| Formula | Space group | Case | Theory | Remark | net spin magnetisation per cell [μB] | Highest spin magnetic moment among all atomic sites [μB] |
|---|---|---|---|---|---|---|
| rhombohedral InGa₆P₅As₂ | R3m | neutral P monovacancy (site 5 of 5), supercell of 42 atoms | DFT-HSE06 | doubtful | 1 | 0.148 |
| ZnWO4 | P2/c | Fe substituting for Zn, 1 in 4 | r²SCAN+rVV10 | - | 4 | 3.535 |